When (Zn, Ti)-codoped w-GaN with Zn on 8.33% and Ti on 8.33% of cation sites (film orientation (0001), 0% biaxial strain, Ga40Zn4Ti4N48 simulation cell, one quasi-random structure) is calculated with DFT-LDA (remark: not checked against measurements), the static permittivity perpendicular to c (at fixed strain) is 10.71 and the static permittivity along c (at fixed strain) is 12.62. When (Mg, Zr)-codoped w-AlN with Mg on 4.17% and Zr on 4.17% of cation sites (no applied stress, one SQS realization with cell contents Al44Mg2Zr2N48) is calculated with HSE06 hybrid DFT, the static permittivity perpendicular to c (at fixed strain) is 8.08 and the static permittivity along c (at fixed strain) is 9.97. We ran r2SCAN meta-GGA on AlN (wurtzite, P6_3mc) ((0001) film, -3% epitaxial strain) (remark: not checked against measurements) and found that its static permittivity perpendicular to c (at fixed strain) is 7.35 and its static permittivity along c (at fixed strain) is 8.69. We ran DFT (PBEsol) on Cd-substituted wurtzite ZnO (8.33% cation-site substitution) (no applied stress, one SQS realization with cell contents Zn44Cd4O48) (remark: not checked against measurements; the gap is narrow, which makes responses unsure) and found that its static permittivity perpendicular to c (at fixed strain) is 10.58 and its static permittivity along c (at fixed strain) is 11.40. We ran r2SCAN+rVV10 on (Zn, Zr)-codoped w-Al0.75Sc0.25N with Zn on 2.08% and Zr on 2.08% of cation sites (no applied stress, one SQS realization with cell contents Al34Sc12ZrZnN48) and found that its static permittivity perpendicular to c (at fixed strain) is 9.31 and its static permittivity along c (at fixed strain) is 12.34. When Sr-substituted wurtzite ZnO (33.3% cation-site substitution) (no applied stress, one SQS realization with cell contents Zn32Sr16O48) is calculated with r2SCAN+rVV10 (remark: not checked against measurements; linear only in small fields), the static permittivity perpendicular to c (at fixed strain) is 10.72 and the static permittivity along c (at fixed strain) is 15.00. When (Sr, Ti)-codoped w-GaN with Sr on 8.33% and Ti on 8.33% of cation sites (no applied stress, one SQS realization with cell contents Ga40Sr4Ti4N48) is calculated with r2SCAN meta-GGA (remark: not checked against measurements), the static permittivity perpendicular to c (at fixed strain) is 11.18 and the static permittivity along c (at fixed strain) is 13.36. When Y-substituted wurtzite GaN (8.33% cation-site substitution) (film orientation (0001), -3% biaxial strain, Ga44Y4N48 simulation cell, one quasi-random structure) is calculated with DFT-LDA (remark: not checked against measurements), the static permittivity perpendicular to c (at fixed strain) is 9.76 and the static permittivity along c (at fixed strain) is 11.12. When Zr-doped wurtzite AlN with Zr on 6.25% of cation sites and charge-compensating vacancies on 2.08% of cation sites (film orientation (0001), +3% biaxial strain, Al44Zr3N48 simulation cell, one quasi-random structure) is calculated with DFT (PBEsol) (remark: not checked against measurements), the static permittivity perpendicular to c (at fixed strain) is 9.43 and the static permittivity along c (at fixed strain) is 13.65. When wurtzite AlN with Ca on 4.17% of the cation sites and V on 2.08% of the cation sites (stress-free, one quasi-random Al45Ca2VN48 cell) is calculated with DFT (PBEsol), the static permittivity perpendicular to c (at fixed strain) is 8.94 and the static permittivity along c (at fixed strain) is 10.76. We ran DFT (PBEsol) on Ga-substituted wurtzite AlN (83.3% cation-site substitution) (no applied stress, one SQS realization with cell contents Ga40Al8N48) and found that its static permittivity perpendicular to c (at fixed strain) is 9.76 and its static permittivity along c (at fixed strain) is 10.86. We ran r2SCAN meta-GGA on (Be, Hf)-codoped w-GaN with Be on 12.5% and Hf on 12.5% of cation sites (no applied stress, one SQS realization with cell contents Ga36Be6Hf6N48) (remark: not checked against measurements) and found that its static permittivity perpendicular to c (at fixed strain) is 10.63 and its static permittivity along c (at fixed strain) is 13.57. We ran HSE06 hybrid DFT on (In, Y)-codoped w-AlN with In on 12.5% and Y on 12.5% of cation sites (no applied stress, one SQS realization with cell contents Al36In6Y6N48) and found that its static permittivity perpendicular to c (at fixed strain) is 9.12 and its static permittivity along c (at fixed strain) is 11.26. When (Li, Ta)-codoped w-AlN with Li on 16.7% and Ta on 16.7% of cation sites (no applied stress, one SQS realization with cell contents Al32Li8Ta8N48) is calculated with HSE06 hybrid DFT, the static permittivity perpendicular to c (at fixed strain) is 10.09 and the static permittivity along c (at fixed strain) is 22.06. We ran r2SCAN meta-GGA on (Mg, V)-codoped w-AlN with Mg on 33.3% and V on 16.7% of cation sites (no applied stress, one SQS realization with cell contents Al24Mg16V8N48) and found that its static permittivity perpendicular to c (at fixed strain) is 11.07 and its static permittivity along c (at fixed strain) is 13.56. We ran DFT-LDA on wurtzite AlN with Be on 8.33% of the cation sites and Ge on 8.33% of the cation sites (stress-free, one quasi-random Al40Be4Ge4N48 cell) and found that its static permittivity perpendicular to c (at fixed strain) is 8.52 and its static permittivity along c (at fixed strain) is 10.11. When wurtzite GaN with Zn on 4.17% of the cation sites and Nb on 2.08% of the cation sites (stress-free, one quasi-random Ga45Zn2NbN48 cell) is calculated with r2SCAN+rVV10 (remark: not checked against measurements), the static permittivity perpendicular to c (at fixed strain) is 9.96 and the static permittivity along c (at fixed strain) is 11.17. We ran r2SCAN meta-GGA on Be-substituted wurtzite ZnO (25% cation-site substitution) (film orientation (0001), +1% biaxial strain, Zn36Be12O48 simulation cell, one quasi-random structure) (remark: not checked against measurements) and found that its static permittivity perpendicular to c (at fixed strain) is 9.00 and its static permittivity along c (at fixed strain) is 10.04. When wurtzite GaN with Zn on 16.7% of the cation sites and Ti on 16.7% of the cation sites ((0001) film at -2% biaxial strain, one quasi-random Ga32Zn8Ti8N48 cell) is calculated with r2SCAN+rVV10 (remark: not checked against measurements), the static permittivity perpendicular to c (at fixed strain) is 10.92 and the static permittivity along c (at fixed strain) is 12.50. When (Ca, Ti)-codoped w-GaN with Ca on 12.5% and Ti on 12.5% of cation sites (no applied stress, one SQS realization with cell contents Ga36Ca6Ti6N48) is calculated with r2SCAN meta-GGA (remark: not checked against measurements), the static permittivity perpendicular to c (at fixed strain) is 11.32 and the static permittivity along c (at fixed strain) is 12.94. When Sc-substituted wurtzite GaN (25% cation-site substitution) (film orientation (0001), +2% biaxial strain, Ga36Sc12N48 simulation cell, one quasi-random structure) is calculated with DFT-LDA (remark: not checked against measurements), the static permittivity perpendicular to c (at fixed strain) is 11.16 and the static permittivity along c (at fixed strain) is 14.15. When (Zn, Ta)-codoped w-AlN with Zn on 8.33% and Ta on 4.17% of cation sites (no applied stress, one SQS realization with cell contents Al42Zn4Ta2N48) is calculated with r2SCAN+rVV10, the static permittivity perpendicular to c (at fixed strain) is 8.35 and the static permittivity along c (at fixed strain) is 9.94. When (Mg, Ti)-codoped w-Al0.67Sc0.33N with Mg on 8.33% and Ti on 8.33% of cation sites (no applied stress, one SQS realization with cell contents Al24Sc16Ti4Mg4N48) is calculated with r2SCAN meta-GGA, the static permittivity perpendicular to c (at fixed strain) is 10.16 and the static permittivity along c (at fixed strain) is 15.38. We ran DFT (PBEsol) on (Ca, Ti)-codoped w-GaN with Ca on 8.33% and Ti on 8.33% of cation sites (film orientation (0001), -2% biaxial strain, Ga40Ca4Ti4N48 simulation cell, one quasi-random structure) (remark: not checked against measurements) and found that its static permittivity perpendicular to c (at fixed strain) is 10.88 and its static permittivity along c (at fixed strain) is 13.76.